When Ti2Ga [P63/mmc] (-1% uniaxial strain along [11-20]) is calculated with PBEsol, the density of states within about 0.2 eV of the Fermi energy is 1.143 states/eV per atom, the strain energy is 0.643 meV/atom and the σ (uniaxial, tension positive) is -1.647 GPa.
We ran PBE+U on orthorhombic Tl2FeGaF7 [Imma] and found that its ΔH_f is -2.5 eV/atom.
We ran LAK on monoclinic Cr7MoN8 [Cm] (remark: doubtful: it includes the strain energy of another functional's geometry) and found that its ΔH_f is -0.3 eV/atom.
We ran PBEsol on lanarkite-type dilead molybdate and found that its distance from oxygen to the closest atom in its first coordination shell is 1.766 Å and its distance from O to its farthest first-shell neighbor is 2.304 Å.
When Cs2HgF4 [I4/mmm] (-1.5% biaxial strain in the (001) plane) is calculated with LDA, the strain component in the direction normal to (001) is 1.324 %.
We ran HSE06 on a sheet of As2S3 and found that its theoretical minimum direct band gap is 2.937 eV.
We ran optB88-vdW on monoclinic Hf4CN3 [C2/m] (+1.5% biaxial strain in the (001) plane) and found that its density of states within about 0.2 eV of the Fermi energy is 0.275 states/eV per atom.
We ran PET-OMat-S (machine-learned potential) on cubic ordered In0.5Al0.5Sb [F-43m] and found that its cell volume per atom is 33 Å³/atom.